Calculated properties

Compound; System; Functional; Remark; Shortest Si–Co bond length [Å]; Maximum Si–Co bond length [Å]; Si-Si bond length (min) [Å]; Maximum Si–Si bond length [Å]; Si–O(ads) bond length [Å]
clean Si-Co-Si trilayer-terminated CoSi₂(111); "surface Si atom (bonded to 3 Co and 3 Si, and to O of the adsorbate; 0.1 Å below the adsorbate-free surface's top heavy atom) beside reacted HCOOH (split into OH (on Si) and CHO (on Co and Si)), coverage 0.91 × 10¹⁴ cm⁻²"; r²SCAN+rVV10; other products may be lower; 2.23; 2.34; 2.55; 2.60; 1.77